Calculated properties

When NiPdCuSb [F-43m] is calculated with r2SCAN, the average net Bader charge per Ni atom is -0.06 e, the average net Bader charge per Pd atom is -0.46 e, the average net Bader charge per Cu atom is 0.19 e and the average net Bader charge per Sb atom is 0.32 e.

We ran r2SCAN on Nb2MoPd [P4/mmm] and found that its average net Bader charge per Nb atom is 0.83 e, its average net Bader charge per Mo atom is -0.52 e and its average net Bader charge per Pd atom is -1.15 e.